Computed values

According to DFT-r2SCAN, hexagonal Y3CHSe2 [No. 194] has a ΔE_f of -1.5 eV atom⁻¹.